{"compound": "NaBC6H3F5", "space_group": "P21", "method": "r2SCAN+rVV10", "F 2p orbital occupancy per atom": 5.3, "normalized first moment of the occupied F 2p projected density of states about the VBM [eV]": -6.08}
{"compound": "Sc₂TiAuN", "space_group": "P4/mmm", "method": "r2SCAN meta-GGA", "Im ε_inter at ħω = 3 eV": 11, "Im ε_inter at ħω = 5 eV": 8.1}
{"compound": "Zr₂Pt₉In", "space_group": "P4/mmm", "method": "r2SCAN meta-GGA", "electronic density of states N(EF) with SO coupling [per eV per atom]": 0.36}
{"compound": "Sr₄CoTiO₈", "space_group": "Cmmm", "method": "r2SCAN+U", "log-log slope of magnetic moment versus volume": 1.35, "B [GPa]": 136}
{"compound": "YPd₈", "space_group": "I4/mmm", "method": "r2SCAN meta-GGA", "⟨V_Bader⟩(Y) [Å3]": 12.7, "⟨V_Bader⟩(Pd) [Å3]": 16.3}
{"compound": "Pt12AuSb3", "space_group": "P4/mmm", "method": "r2SCAN meta-GGA", "volume-specific absorption cross-section σ_abs/V of a small sphere in H₂O (400–700 nm) [μm²/μm³]": 9.6, "volume-specific absorption cross-section σ_abs/V of a small sphere in H₂O (700–1350 nm) [μm²/μm³]": 2.9}
{"compound": "EuPb₂Bi", "space_group": "P4/mmm", "method": "r2SCAN+rVV10", "shortest Eu–Bi bond length [Å]": 3.42, "first-neighbor distance r(Pb–Pb) [Å]": 3.42}
{"compound": "MgFe₆Ge₆", "space_group": "P6/mmm", "method": "r2SCAN meta-GGA", "Bader partial charge averaged over Mg sites [e]": 1.66, "Bader partial charge averaged over Fe sites [e]": 0.14, "Bader partial charge averaged over Ge sites [e]": -0.41}
{"compound": "Au5Sb3", "space_group": "P4/mmm", "method": "r2SCAN meta-GGA", "heat of formation [eV per atom]": 0.05}
{"compound": "double perovskite Ba₂MgTeO₆", "method": "r2SCAN meta-GGA", "heat of formation [eV per atom]": -2.52}
{"compound": "Ca₃Pd₂Ga₂", "space_group": "Pbcm", "method": "r2SCAN meta-GGA", "modulus of rigidity [GPa]": 27.4, "elastic modulus (E) [GPa]": 71.1, "Poisson's ratio": 0.30, "density ρ [g/cm^3]": 4.97, "B [GPa]": 58.6, "elastic anisotropy (universal index)": 0.31}
{"compound": "CaAl2GeO6", "space_group": "C2/c", "method": "r2SCAN shifted to the HSE06 gap", "long-wavelength limit of the optical refractive index n∞": 1.67, "high-frequency dielectric constant": 2.80, "n(589 nm)": 1.69, "optical anisotropy Δn in the long-wavelength limit": 0.065, "Δn at 589 nm": 0.066, "νd": 57}
{"compound": "Mg₂AgAu", "space_group": "Fm3̄m", "method": "r2SCAN meta-GGA", "atomic volume [Å^3/atom]": 17.6}
{"compound": "SrRh₂Si₉", "space_group": "C2/c", "method": "r2SCAN meta-GGA", "theoretical direct band gap [eV]": 0.30}
{"compound": "BaSm2Sc2O7", "space_group": "P42/mnm", "method": "r2SCAN shifted to the HSE06 gap", "remark": "4f levels left out", "direct absorption edge (α = 1 μm⁻¹) [eV]": 5.86, "theoretical energy difference ΔE (absorption onset minus band gap) [eV]": 0.69, "direct absorption edge (α = 10 μm⁻¹) [eV]": 6.25, "linear absorption coefficient (direct transitions, 589 nm) [per μm]": 0.00, "photovoltaic efficiency limit of a 0.5 μm film from direct optical transitions [%]": 0.0}
{"compound": "VFe₂Ni₉", "space_group": "P4/mmm", "method": "r2SCAN meta-GGA", "V 3d orbital occupancy per atom": 4.0, "occupied V 3d band center relative to the Fermi level [eV]": -2.84, "Fe 3d orbital occupancy per atom": 6.5, "occupied Fe 3d band center relative to the Fermi level [eV]": -3.90, "Ni 3d orbital occupancy per atom": 8.8, "occupied Ni 3d band center relative to the Fermi level [eV]": -2.45}